Computed values

AgCNS (C2/c), +1.5% shear strain between [010] and [100] by PET-OMat-S (machine-learned potential) → energy relative to the unstrained cell 0.061 meV/atom, shear stress 0.075 GPa
SrCa3S4 (P4/mmm), +1.5% uniaxial strain along [110], other dimensions held by PET-OMat-S (machine-learned potential) → energy relative to the unstrained cell 1.926 meV/atom, uniaxial stress, positive in tension 1.619 GPa
ordered MoS<sub>0.5</sub>SeTe<sub>0.5</sub> (No. 6), +1% biaxial strain in the (001) plane by r²SCAN+D3(BJ) → energy relative to the unstrained cell 2.755 meV/atom, mean in-plane stress, positive in tension 2.060 GPa
NbAs (I41md), +2% biaxial strain in the (110) plane by r²SCAN+rVV10 → energy relative to the unstrained cell 16.42 meV/atom, mean in-plane stress, positive in tension 7.185 GPa